Simulation summary

When Te substituting for S in Cd3SeS2 (space group Imm2) (1 in 10) is calculated with MACE-MPA-0+D3(BJ) (machine-learned potential), the substitution energy E_sub is 0.81 eV.
We ran HSE06 hybrid DFT on beta-tridymite silica and found that its calculated Eg is 7.11 eV. In experiments on SiO2 (amorphous, fused silica), the band gap is 9.0 eV (298 K).
We ran DFT (PBEsol) on a (101)-cut slab of Zn₂BaAs₂ (with a thickness of about 12 Å, orientation given in the ordered crystal's own axes) and found that its cell parameter a is 4.082 Å, its b is 13.94 Å, its average nearest-neighbor distance ⟨dNN⟩ is 2.661 Å and its distance between the outermost atomic planes is 10.68 Å.
We ran r²SCAN+rVV10 on orthorhombic zirconium disilicide (ZrSi₂) (space group Cmcm, orthorhombic) and found that its density of states N(E) averaged over approximately EF ± 0.4 eV is 0.227 states/eV per atom.
We ran PBE+D3(BJ) on a nanosheet of rhombohedral Ti₂N₂ClBr (space group R3m, rhombohedral) (2-layer) and found that its average nearest-neighbor distance ⟨dNN⟩ is 2.228 Å, its distance between the outermost atomic planes is 15.29 Å and its mean interlayer spacing ⟨d⟩ is 9.210 Å.
We ran DFT-LDA on hexagonal Pd₃W₃SiGe₂ (space group P6̄, hexagonal) and found that its density of states N(E) averaged over approximately EF ± 0.4 eV is 0.612 states/eV per atom.
When trigonal Hf₃SSe₄Te (space group P3m1, trigonal) is calculated with PBE+D3(BJ), the density of states N(E) averaged over approximately EF ± 0.4 eV is 0.147 states/eV per atom.
We ran DFT (PBE) on neutral antisite tantalum on the tin sublattice in hexagonal SnTa₃S₆ (space group P6₃/mcm, hexagonal) (40-atom host supercell) and found that its density of states N(E) averaged over approximately EF ± 0.4 eV is 0.291 states/eV per atom.
We ran DFT (PBE) on a neutral Si-on-Mo antisite in MoSi2 (space group Fmmm) (under +0.75% of biaxial strain in the (110) plane, 27-atom cell, Si-rich) and found that its ΔEf is 3.58 eV.
We ran rev-vdW-DF2 on orthorhombic ordered W₀.₂₅Mo₀.₇₅Te₂ (space group Imm2, orthorhombic) and found that its cell parameter a is 3.535 Å, its b is 28.13 Å and its c-axis lattice parameter is 6.123 Å.
When substitutional indium on the mercury site (next to 4 Te) in rhombohedral Hg₂Cd₂SeTe₃ (space group R3m, rhombohedral) (sublattice concentration 1/8) is calculated with DFT (PBE), the substitution energy E_sub is -0.23 eV.
When a nanosheet of hexagonal tungsten disulfide (WS₂) (space group P6₃/mmc, hexagonal) (2-layer) is calculated with PBE+D3(BJ), the calculated direct gap Eg,dir is 1.887 eV. Experiment gives bulk WS2 (P63/mmc) a smallest direct gap of 2.0 eV (300 K, A exciton transition energy, exciton binding not added).
We ran WC on substitutional silver on the magnesium site in antifluorite magnesium germanide (sublattice concentration 1/32) (remark: doubtful: it includes the strain energy of another functional's geometry) and found that its substitution energy E_sub is 0.75 eV.
We ran r²SCAN+rVV10 on tetragonal LaSi₂NbO₈ (space group I4̄m2, tetragonal) and found that its average volume per atom is 11.8 Å3/atom.
When the tetragonal SnTiSr₂O₆ (100) surface (space group I4/m, tetragonal) (8.5 Å thin film) is calculated with DFT (PBE), the surface energy is 0.95 J m-2.
When monoclinic Mo₂WS₆ (space group Cm, monoclinic) is calculated with vdW-DF-cx (remark: doubtful: it includes the strain energy of another functional's geometry), the formation energy is -1.03 eV atom⁻¹.
We ran r²SCAN+D3(BJ)-ATM on triclinic NbTaO₅ (space group P1, triclinic) and found that its calculated Eg is 3.14 eV.
When the rock-salt silver bromide (001) surface (space group Fm3̄m, cubic) (11.7 Å thin film) is calculated with HSE06@PBE, the ionization potential (IP) is 6.52 eV. Experimentally, AgBr (Fm-3m) has an ionisation energy of 6 eV (p-type).
We ran r2SCAN meta-GGA on substitutional germanium on the gallium site (next to 3 As and 1 Sb) in trigonal GaIn₂SbAs₂ (space group P3m1, trigonal) (sublattice concentration 1/6) (remark: doubtful) and found that its cell spin magnetic moment is 0.111 μ_B and its max. atomic spin moment ms is 0.014 μ_B.
We ran DFT (PBEsol) on the rhombohedral GdRbSe₂ (112̄0) surface (space group R3̄m, rhombohedral) (4.2 Å thin film) and found that its ionization potential (IP) is 5.02 eV.
When a neutral vacancy on the nickel sublattice in tetragonal NiCoSi₄ (space group P4/mmm, tetragonal) (24-atom host supercell) is calculated with DFT (PBEsol), the density of states N(E) averaged over approximately EF ± 0.4 eV is 0.240 states/eV per atom.
We ran r²SCAN+rVV10 on the neutral tellurium self-interstitial in trigonal Mo₂SSe₂Te (space group P3m1, trigonal) (24-atom supercell, elemental reference states) (remark: doubtful: it includes the strain energy of another functional's geometry) and found that its ΔEf is 4.44 eV.
We ran DFT (PBEsol) on a neutral Ta-on-Ge antisite in LiGeTaO5 (space group C2/c) (32-atom cell) and found that its cell spin magnetic moment is 0.999 μ_B and its max. atomic spin moment ms is 0.252 μ_B.
When triclinic GaAl₅In₆P₁₀As₂ (space group P1, triclinic) is calculated with PET-OMAD-S (machine-learned potential), the incompressibility is 70 GPa.
We ran HSE06 hybrid DFT on a sheet of β-GaSe (space group P63/mmc) (2 layers) and found that its ionization potential (IP) is 5.95 eV. When GaSe (phase not stated) is measured, the ionisation energy is 5.4 eV.
When a neutral vacancy on the oxygen sublattice (next to 2 Hf and 1 Zr) in orthorhombic ordered Hf₀.₅Zr₀.₅O₂ (space group Cmmm, orthorhombic) (24-atom host supercell) is calculated with DFT (PBE), the average outward breathing displacement of the defect's nearest neighbours is -0.014 Å and the maximum displacement of a host atom from its unrelaxed position is 0.084 Å.
When the rhombohedral HfPdO₃ (112̄0) surface (space group R3̄, rhombohedral) (5.5 Å thin film) is calculated with DFT (PBEsol) (remark: doubtful: it includes the strain energy of another functional's geometry), the surface energy is 0.49 J m-2.
When Al2GaAs3 (space group Cc) is calculated with DFT (PBEsol), the average volume per atom is 22.9 Å3/atom.
We ran DFT (PBE) on neutral hydrogen at an interstitial site in orthorhombic ordered W₀.₅Mo₀.₅O₃ (space group Amm2, orthorhombic) (32-atom host supercell) and found that its calculated max. energy gap near EF is 0.294 eV and its calculated HOMO-LUMO gap is 0.000 eV.
We ran DFT (PBE) on substitutional chlorine on the tellurium site (next to 3 Ge and 3 Sb) in a sheet of GeSb₂SeTe₃ (sublattice concentration 1/12) (remark: doubtful) and found that its cell spin magnetic moment is 0.001 μ_B and its max. atomic spin moment ms is 0.000 μ_B.
We ran DFT (PBEsol) on the monoclinic Ge₂Si (001) surface (space group C2/c, monoclinic) (H-passivated thin film, t = 16.2 Å) and found that its conduction band minimum below the vacuum level is 3.74 eV.
When monoclinic Ni₇Pt₅FeMn₃ (space group P2, monoclinic) is calculated with DFT (PBEsol), the average volume per atom is 12.4 Å3/atom.